Relaxed structures from a DFT study of CCHCHCC adsorbed on Al/Co-terminated CoAl(110) precovered with 13.2 Al per nm²

They can include metastable forms and reference structures, such as a clean host or a free molecule. Learned potentials proposed many of the starting structures, and made any amorphous part.

A slab (Al44C5Co32H2), relaxed in rev-vdW-DF2 with the first 32 atoms held:
83
Lattice="9.8332 0 0 -3.2777 9.2708 0 0 0 25" pbc="T T F"
Al 0 0 6
Co 2.458 0 6
Al 4.917 0 6
Co 7.375 0 6
Co -0.819 2.318 6
Al 1.639 2.318 6
Co 4.097 2.318 6
Al 6.555 2.318 6
Al -1.639 4.635 6
Co 0.819 4.635 6
Al 3.278 4.635 6
Co 5.736 4.635 6
Co -2.458 6.953 6
Al 0 6.953 6
Co 2.458 6.953 6
Al 4.917 6.953 6
Co 0.819 1.159 8.007
Al 3.278 1.159 8.007
Co 5.736 1.159 8.007
Al 8.194 1.159 8.007
Al 0 3.477 8.007
Co 2.458 3.477 8.007
Al 4.917 3.477 8.007
Co 7.375 3.477 8.007
Co -0.819 5.794 8.007
Al 1.639 5.794 8.007
Co 4.097 5.794 8.007
Al 6.555 5.794 8.007
Al -1.639 8.112 8.007
Co 0.819 8.112 8.007
Al 3.278 8.112 8.007
Co 5.736 8.112 8.007
Co 2.442 0.009 10.003
Al 4.906 0.008 10.049
Al 1.64 2.325 10.023
Co 4.103 2.315 10.005
Al 6.55 2.305 10.033
Co 9.013 2.316 10.001
Al -1.634 4.629 10.003
Co 0.831 4.634 9.982
Al 3.298 4.642 10.035
Co 5.751 4.628 10.008
Al 0.001 6.973 9.997
Co 2.471 6.96 9.992
Co 7.362 6.952 10
Co 4.085 9.261 10.007
Al 6.545 9.259 10.034
Al 4.923 6.942 10.069
Al 1.639 5.819 11.922
Al 8.184 1.14 11.954
Al 3.256 1.16 11.993
Al 0.022 3.485 12.016
Al 4.931 3.473 11.98
Co -0.802 5.799 11.959
Al 6.558 5.791 12.011
Al -1.651 8.098 11.991
Al 3.27 8.098 11.966
Co 0.805 1.173 12.066
Co 2.475 3.498 12.062
Co 7.416 3.467 12.069
Co 0.762 8.125 12.083
Co 5.705 1.182 12.21
Co 4.115 5.738 12.208
Co 5.757 8.11 12.191
Al -1.602 4.74 13.96
Al 9.657 0.307 14.111
Al 6.891 2.284 14.109
Al 1.63 2.381 14.056
Al 0.315 6.588 14.092
Al 2.574 4.947 14.191
Al 2.046 8.809 14.179
Al 4.341 7.376 14.271
Al 4.235 2.021 14.404
Al 5.38 4.974 14.442
Al 7.094 7.072 14.486
Al -0.653 9.104 14.476
C 5.553 3.198 15.324
C 8.381 1.159 15.354
C 7.666 1.642 16.265
C 5.773 3.021 16.739
C 6.811 2.239 17.203
H 5.129 3.509 17.483
H 6.992 2.078 18.268

A slab (Al44C5Co32H2), relaxed in rev-vdW-DF2 with the first 32 atoms held:
83
Lattice="9.8332 0 0 -3.2777 9.2708 0 0 0 25" pbc="T T F"
Al 0 0 6
Co 2.458 0 6
Al 4.917 0 6
Co 7.375 0 6
Co -0.819 2.318 6
Al 1.639 2.318 6
Co 4.097 2.318 6
Al 6.555 2.318 6
Al -1.639 4.635 6
Co 0.819 4.635 6
Al 3.278 4.635 6
Co 5.736 4.635 6
Co -2.458 6.953 6
Al 0 6.953 6
Co 2.458 6.953 6
Al 4.917 6.953 6
Co 0.819 1.159 8.007
Al 3.278 1.159 8.007
Co 5.736 1.159 8.007
Al 8.194 1.159 8.007
Al 0 3.477 8.007
Co 2.458 3.477 8.007
Al 4.917 3.477 8.007
Co 7.375 3.477 8.007
Co -0.819 5.794 8.007
Al 1.639 5.794 8.007
Co 4.097 5.794 8.007
Al 6.555 5.794 8.007
Al -1.639 8.112 8.007
Co 0.819 8.112 8.007
Al 3.278 8.112 8.007
Co 5.736 8.112 8.007
Al 0.001 0.002 10.021
Co 2.462 0 10.002
Co 7.378 -0.001 9.992
Co -0.82 2.321 9.993
Al 1.646 2.323 10.027
Co 4.1 2.308 9.995
Al 6.557 2.316 10.022
Al -1.637 4.644 10.03
Co 0.82 4.642 10.008
Al 3.278 4.623 10.042
Co 5.734 4.632 9.996
Co 2.456 6.941 10.003
Al 4.917 6.944 10.025
Co -2.458 6.963 10.002
Al 1.638 9.262 10.04
Al 0.006 6.96 10.051
Al 3.291 8.103 11.933
Al 3.293 1.15 11.974
Al 8.207 1.157 11.985
Al -0.004 3.466 11.963
Al 4.91 3.456 11.969
Al 1.647 5.783 11.981
Al 6.563 5.801 11.958
Al -1.617 8.111 11.98
Co 0.847 1.144 12.062
Co 5.75 1.172 12.097
Co 7.333 3.501 12.078
Co 4.134 5.745 12.132
Co -0.84 5.817 12.134
Co 5.754 8.106 12.098
Co 2.474 3.426 12.155
Co 0.828 8.141 12.216
Al 9.81 0.038 14.04
Al 6.77 2.174 14.106
Al 1.342 2.477 14.149
Al -1.332 4.449 14.078
Al 4.62 7.094 14.058
Al 2.848 4.894 14.203
Al 0.524 6.599 14.243
Al 2.094 9.071 14.153
Al 5.661 4.643 14.426
Al -0.593 9.119 14.446
Al 4.05 2.355 14.472
Al -2.246 6.862 14.463
C -0.471 2.87 14.931
C 8.453 1.87 15.219
C 3.582 8.37 15.201
C 8.803 0.63 15.882
C 4.688 8.718 15.965
H -0.237 0.695 16.642
H 5.118 7.958 16.644

A slab (Al44C5Co32H2), relaxed in rev-vdW-DF2 with the first 32 atoms held:
83
Lattice="9.8332 0 0 -3.2777 9.2708 0 0 0 25" pbc="T T F"
Al 0 0 6
Co 2.458 0 6
Al 4.917 0 6
Co 7.375 0 6
Co -0.819 2.318 6
Al 1.639 2.318 6
Co 4.097 2.318 6
Al 6.555 2.318 6
Al -1.639 4.635 6
Co 0.819 4.635 6
Al 3.278 4.635 6
Co 5.736 4.635 6
Co -2.458 6.953 6
Al 0 6.953 6
Co 2.458 6.953 6
Al 4.917 6.953 6
Co 0.819 1.159 8.007
Al 3.278 1.159 8.007
Co 5.736 1.159 8.007
Al 8.194 1.159 8.007
Al 0 3.477 8.007
Co 2.458 3.477 8.007
Al 4.917 3.477 8.007
Co 7.375 3.477 8.007
Co -0.819 5.794 8.007
Al 1.639 5.794 8.007
Co 4.097 5.794 8.007
Al 6.555 5.794 8.007
Al -1.639 8.112 8.007
Co 0.819 8.112 8.007
Al 3.278 8.112 8.007
Co 5.736 8.112 8.007
Co 2.457 0.007 10.008
Al 4.915 0.013 10.014
Co 7.387 -0.001 9.988
Co 4.074 2.322 10.014
Al 6.535 2.319 10.009
Co 9.011 2.305 9.991
Co 0.82 4.637 9.995
Al 3.277 4.635 10.045
Co 5.73 4.637 10.001
Al 8.186 4.63 9.997
Co -2.45 6.955 9.999
Al 0.006 6.958 10.002
Co 2.463 6.954 10.003
Al 4.931 6.96 10.044
Al 1.629 2.305 10.055
Al -3.271 9.269 10.075
Al 8.175 1.159 11.949
Al -0.021 3.47 11.936
Al 3.297 8.132 11.946
Al 3.268 1.141 12.038
Co 5.702 1.185 12.046
Al 4.898 3.482 12.021
Co 7.348 3.476 12.021
Co -0.821 5.798 12.018
Al 1.646 5.788 12.001
Al 6.563 5.795 11.98
Al -1.646 8.133 11.973
Co 0.826 8.111 12.037
Co 2.424 3.462 12.124
Co 4.122 5.809 12.102
Co 5.766 8.094 12.23
Co 0.827 1.166 12.291
Al 0.016 6.952 13.923
Al -1.54 4.531 13.951
Al 6.893 2.077 14.098
Al 3.139 4.747 14.081
Al 1.985 9.045 14.066
Al 9.128 0.455 14.281
Al 1.253 2.775 14.25
Al 4.207 7.26 14.288
Al 6.909 7.132 14.397
Al 4.143 2.245 14.489
Al 5.712 4.653 14.501
Al 2.161 0.306 14.588
C 0 4.002 15.278
C -1.173 7.699 15.313
C -0.396 4.917 16.069
C -1.216 7.165 16.644
C -0.849 5.866 16.986
H -1.61 7.778 17.467
H -0.987 5.524 18.017

A slab (Al44C5Co32H2), relaxed in rev-vdW-DF2 with the first 32 atoms held:
83
Lattice="9.8332 0 0 -3.2777 9.2708 0 0 0 25" pbc="T T F"
Al 0 0 6
Co 2.458 0 6
Al 4.917 0 6
Co 7.375 0 6
Co -0.819 2.318 6
Al 1.639 2.318 6
Co 4.097 2.318 6
Al 6.555 2.318 6
Al -1.639 4.635 6
Co 0.819 4.635 6
Al 3.278 4.635 6
Co 5.736 4.635 6
Co -2.458 6.953 6
Al 0 6.953 6
Co 2.458 6.953 6
Al 4.917 6.953 6
Co 0.819 1.159 8.007
Al 3.278 1.159 8.007
Co 5.736 1.159 8.007
Al 8.194 1.159 8.007
Al 0 3.477 8.007
Co 2.458 3.477 8.007
Al 4.917 3.477 8.007
Co 7.375 3.477 8.007
Co -0.819 5.794 8.007
Al 1.639 5.794 8.007
Co 4.097 5.794 8.007
Al 6.555 5.794 8.007
Al -1.639 8.112 8.007
Co 0.819 8.112 8.007
Al 3.278 8.112 8.007
Co 5.736 8.112 8.007
Al 0.005 0.011 10.026
Co 7.376 0.004 9.989
Co -0.817 2.328 10.008
Al 1.647 2.314 10.037
Co 4.094 2.316 9.992
Al 6.564 2.334 10.016
Co 0.814 4.624 10.002
Al 3.275 4.627 10.036
Co 5.73 4.646 10.015
Al -0.013 6.943 10.033
Co 2.461 6.947 9.989
Al 4.909 6.954 10.019
Co 7.368 6.96 10.015
Co -0.815 9.26 10.007
Al 1.638 9.261 10.003
Al 8.188 4.644 10.053
Al 1.63 5.792 11.927
Al 3.292 1.151 11.982
Co 5.734 1.159 11.982
Al 8.191 1.172 11.978
Al 4.904 3.45 11.966
Al -0.006 3.485 11.973
Al 6.568 5.811 11.99
Al -1.635 8.117 12.011
Al 3.279 8.107 11.995
Co 5.71 8.128 12.05
Co 0.857 1.156 12.11
Co 4.122 5.784 12.134
Co 0.835 8.105 12.067
Co 2.474 3.454 12.163
Co 7.332 3.493 12.169
Co -0.846 5.814 12.193
Al 9.714 0.029 14.013
Al 1.733 9.241 14.002
Al 6.693 2.104 14.088
Al 2.978 4.893 14.063
Al 0.315 6.807 14.106
Al 4.955 7.026 14.078
Al 1.066 2.579 14.244
Al -1.179 4.235 14.242
Al 3.793 2.454 14.429
Al 5.862 4.548 14.422
Al -2.242 6.746 14.53
Al 2.406 0.075 14.569
C 6.559 0.447 15.14
C 1.88 6.246 15.226
C 2.888 6.806 15.746
C 4.155 8.956 15.854
C 4.084 7.475 16.029
H 8.313 0.124 16.356
H 4.684 7.074 16.857

A slab (Al44C5Co32H2), relaxed in rev-vdW-DF2 with the first 32 atoms held:
83
Lattice="9.8332 0 0 -3.2777 9.2708 0 0 0 25" pbc="T T F"
Al 0 0 6
Co 2.458 0 6
Al 4.917 0 6
Co 7.375 0 6
Co -0.819 2.318 6
Al 1.639 2.318 6
Co 4.097 2.318 6
Al 6.555 2.318 6
Al -1.639 4.635 6
Co 0.819 4.635 6
Al 3.278 4.635 6
Co 5.736 4.635 6
Co -2.458 6.953 6
Al 0 6.953 6
Co 2.458 6.953 6
Al 4.917 6.953 6
Co 0.819 1.159 8.007
Al 3.278 1.159 8.007
Co 5.736 1.159 8.007
Al 8.194 1.159 8.007
Al 0 3.477 8.007
Co 2.458 3.477 8.007
Al 4.917 3.477 8.007
Co 7.375 3.477 8.007
Co -0.819 5.794 8.007
Al 1.639 5.794 8.007
Co 4.097 5.794 8.007
Al 6.555 5.794 8.007
Al -1.639 8.112 8.007
Co 0.819 8.112 8.007
Al 3.278 8.112 8.007
Co 5.736 8.112 8.007
Al 0.001 0.005 10.018
Co 7.372 0.004 9.992
Co -0.819 2.318 9.996
Al 1.645 2.318 10.033
Co 4.103 2.309 10.005
Al 6.555 2.314 10.032
Al -1.636 4.642 10.024
Co 0.823 4.637 10.003
Al 3.281 4.628 10.043
Co 5.736 4.634 9.997
Co 2.452 6.945 10.001
Al 4.913 6.947 10.022
Co -2.457 6.96 9.989
Al 0.002 6.957 10.04
Co -0.819 9.268 10.004
Al 1.637 9.266 10.041
Al 3.274 8.108 11.941
Al 3.284 1.146 11.967
Al 8.196 1.164 11.99
Al 0.002 3.459 11.968
Al 4.917 3.474 11.975
Al 1.65 5.781 11.975
Al 6.564 5.819 11.961
Al -1.644 8.091 11.983
Co 0.846 1.123 12.096
Co 2.483 3.432 12.147
Co 7.341 3.519 12.066
Co -0.831 5.808 12.101
Co 4.14 5.774 12.134
Co 5.736 8.126 12.052
Co 5.729 1.165 12.157
Co 0.797 8.126 12.173
Al 9.72 0.027 14.089
Al 6.796 2.234 14.11
Al 1.387 2.484 14.143
Al -1.321 4.473 14.067
Al 4.679 7.162 14.064
Al 2.878 4.906 14.181
Al 0.462 6.601 14.204
Al 1.953 8.993 14.174
Al 4.089 2.34 14.448
Al 5.653 4.678 14.433
Al -0.702 9.144 14.423
Al -2.28 6.865 14.518
C -0.378 2.941 14.933
C 8.527 1.98 15.221
C 3.55 8.373 15.18
C 8.728 0.659 15.838
C 7.361 0.044 15.994
H 6.706 0.645 16.655
H 9.398 0.654 16.715

A slab (Al44Co32), relaxed in rev-vdW-DF2 with the first 32 atoms held:
76
Lattice="9.8332 0 0 -3.2777 9.2708 0 0 0 25" pbc="T T F"
Al 0 0 6
Co 2.458 0 6
Al 4.917 0 6
Co 7.375 0 6
Co -0.819 2.318 6
Al 1.639 2.318 6
Co 4.097 2.318 6
Al 6.555 2.318 6
Al -1.639 4.635 6
Co 0.819 4.635 6
Al 3.278 4.635 6
Co 5.736 4.635 6
Co -2.458 6.953 6
Al 0 6.953 6
Co 2.458 6.953 6
Al 4.917 6.953 6
Co 0.819 1.159 8.007
Al 3.278 1.159 8.007
Co 5.736 1.159 8.007
Al 8.194 1.159 8.007
Al 0 3.477 8.007
Co 2.458 3.477 8.007
Al 4.917 3.477 8.007
Co 7.375 3.477 8.007
Co -0.819 5.794 8.007
Al 1.639 5.794 8.007
Co 4.097 5.794 8.007
Al 6.555 5.794 8.007
Al -1.639 8.112 8.007
Co 0.819 8.112 8.007
Al 3.278 8.112 8.007
Co 5.736 8.112 8.007
Co 2.454 0.002 9.998
Co -0.82 2.318 9.995
Al 1.644 2.328 10.012
Co 4.097 2.318 10.004
Al 6.55 2.307 10.012
Al -1.631 4.644 10.013
Co 0.825 4.643 10.001
Al 3.291 4.638 10.044
Co 5.74 4.632 9.998
Al 4.919 6.939 10.043
Co -2.458 6.953 10.004
Al -0.002 6.967 10.044
Co 2.458 6.953 10.001
Al 1.625 9.268 10.044
Co 4.092 9.263 10
Al 6.548 9.262 10.012
Al 8.186 1.147 12
Co 0.797 1.175 11.997
Al 3.268 1.16 11.997
Al 0.008 3.488 11.999
Al 4.926 3.474 11.998
Co 7.398 3.46 11.998
Al 1.648 5.806 11.96
Al 6.561 5.785 11.997
Al -1.643 8.12 11.997
Al 3.27 8.1 11.96
Co 5.73 1.167 12.085
Co 2.464 3.467 12.085
Co -0.83 5.798 12.087
Co 5.746 8.11 12.083
Co 4.13 5.771 12.165
Co 0.787 8.135 12.167
Al -0.039 0.134 14.057
Al 1.491 2.313 14.059
Al 6.699 2.323 14.056
Al -1.586 4.489 14.059
Al 2.706 4.89 14.206
Al 0.436 6.497 14.208
Al 4.491 7.408 14.205
Al 2.216 9.016 14.208
Al 5.43 4.852 14.402
Al -0.508 9.052 14.401
Al 4.095 2.318 14.46
Al -2.449 6.947 14.458
